Simulation summary

When Al6WTi (space group C2/m) (-1% uniaxial strain along [100]) is calculated with MACE-MPA-0 (machine-learned potential), the strain energy is 1.248 meV atom⁻¹ and the uniaxial stress (tension positive) is -2.681 GPa.

We ran MACE-MPA-0 (machine-learned potential) on A15 Ti3Ir (space group Pm-3n) (+2.25% uniaxial strain along [110]) and found that its strain energy is 2.268 meV atom⁻¹ and its uniaxial stress (tension positive) is 2.139 GPa.

We ran r²SCAN+D3(BJ) on SbAlCl6 (space group C2/m) (+1% biaxial strain in the (010) plane) and found that its strain energy is -0.016 meV atom⁻¹ and its average in-plane stress (tensile positive) is 0.110 GPa.

We ran Stillinger-Weber (force field) on 4H-ZnS (space group P63mc) (+5.4% shear strain between [0001] and [1-100]) and found that its strain energy is 4.044 meV atom⁻¹ and its shear component of the stress tensor is 1.303 GPa.

When Ba4PbSeI2 (space group P2/m) (-3% biaxial strain in the (001) plane) is calculated with r²SCAN, the strain energy is 10.76 meV atom⁻¹ and the average in-plane stress (tensile positive) is -1.234 GPa.

We ran PET-OMat-S (machine-learned potential) on GaCe (space group Cmcm) (+2% biaxial strain in the (001) plane, other dimensions held) and found that its strain energy is 7.845 meV atom⁻¹ and its average in-plane stress (tensile positive) is 2.311 GPa.

We ran PET-OMat-S (machine-learned potential) on Ga3AlAu4Zr4 (space group P-43m) (+3% uniaxial strain along [001], other dimensions held) and found that its strain energy is 9.399 meV atom⁻¹ and its uniaxial stress (tension positive) is 4.644 GPa.

We ran r²SCAN+D3(BJ) on C4Cl3CoO4Si (space group R3) (+1.5% uniaxial strain along [11-20]) and found that its strain energy is 0.067 meV atom⁻¹ and its uniaxial stress (tension positive) is 0.081 GPa.

We ran CHGNet 0.3.0 (machine-learned potential) on WLaSr2O6 (space group C2/m) (-1% biaxial strain in the (001) plane) and found that its strain energy is 0.980 meV atom⁻¹ and its average in-plane stress (tensile positive) is -1.004 GPa.

When AgPtF6 (space group R-3) (+1% uniaxial strain along [1-100]) is calculated with PET-MAD-S 1.6 (machine-learned potential), the strain energy is -0.440 meV atom⁻¹ and the uniaxial stress (tension positive) is 0.169 GPa.

When GaLaN2 (space group P3121) (-1.2% uniaxial strain along [0001]) is calculated with MACE-MPA-0 (machine-learned potential), the strain energy is 0.910 meV atom⁻¹ and the uniaxial stress (tension positive) is -1.569 GPa.

When W2MoSe6 (space group P-6m2) (-1.5% biaxial strain in the (0001) plane) is calculated with PET-MAD-S 1.6+D3(BJ) (machine-learned potential), the strain energy is 6.287 meV atom⁻¹ and the average in-plane stress (tensile positive) is -3.234 GPa.

When In3Ru (space group P42/mnm) (+0.75% biaxial strain in the (110) plane) is calculated with r²SCAN, the strain energy is 1.318 meV atom⁻¹ and the average in-plane stress (tensile positive) is 1.276 GPa.

When C18H8N4O2 (space group C2/m) (+2% uniaxial strain along [100]) is calculated with r²SCAN+D3(BJ), the strain energy is 0.127 meV atom⁻¹ and the uniaxial stress (tension positive) is 0.221 GPa.

When Al5W2Ti (space group P4/mmm) (+1% uniaxial strain along [110], other dimensions held) is calculated with EAM (force field), the strain energy is 0.919 meV atom⁻¹ and the uniaxial stress (tension positive) is 1.674 GPa.

When Cu13Pd2 (space group P-1) (+3% biaxial strain in the (001) plane) is calculated with MEAM (force field), the strain energy is 10.24 meV atom⁻¹ and the average in-plane stress (tensile positive) is 4.442 GPa.

We ran PET-OMat-S (machine-learned potential) on Nb7Ge (space group I4/mmm) (+1.5% uniaxial strain along [110]) and found that its strain energy is 1.120 meV atom⁻¹ and its uniaxial stress (tension positive) is 1.302 GPa.

We ran MACE-MPA-0 (machine-learned potential) on full-Heusler AlCo2Mn (-1.6% biaxial strain in the (110) plane) and found that its strain energy is 7.739 meV atom⁻¹ and its average in-plane stress (tensile positive) is -6.860 GPa.

When lithium niobate-type ZnGeO3 (-1.6% biaxial strain in the (11-20) plane) is calculated with rigid-ion Morse (force field), the strain energy is 7.111 meV atom⁻¹ and the average in-plane stress (tensile positive) is -7.723 GPa.

When SnGa4Sb2Te (space group Fmm2) (+2.4% biaxial strain in the (001) plane) is calculated with PBEsol, the strain energy is 7.418 meV atom⁻¹ and the average in-plane stress (tensile positive) is 1.651 GPa.

When Cu4Y3Ge4 (space group Immm) (+1.5% uniaxial strain along [001]) is calculated with HSE06, the strain energy is 2.303 meV atom⁻¹ and the uniaxial stress (tension positive) is 2.737 GPa.

When YSi2 (space group P6/mmm) (+2% uniaxial strain along [0001]) is calculated with mBEEF (remark: doubtful), the strain energy is 1.844 meV atom⁻¹.

When monoclinic ZrO2 (space group P21/c) (-1.5% uniaxial strain along [001]) is calculated with r²SCAN, the strain energy is 1.498 meV atom⁻¹ and the uniaxial stress (tension positive) is -2.341 GPa.

We ran r²SCAN+D3(BJ) on LaF2I (space group R-3m) (+3% biaxial strain in the (0001) plane) and found that its strain energy is 17.91 meV atom⁻¹ and its average in-plane stress (tensile positive) is 4.286 GPa.